Calculated properties

Crystal; Case; Theory; Average La–N bond length [Å]; min. intermol. H-H dist. [Å]; Closest intermolecular C···H contact [Å]; Closest intermolecular N···H contact [Å]
solid La(C8H17N2)3 (C8H17N2 has SMILES CC[N-]C(C)=NC(C)(C)C); hypothetical molecular crystal, P21/c, primitive cell containing 4 f.u., structure prototype: the Gd analog; rev-vdW-DF2; 2.530; 2.07; 2.82; 2.84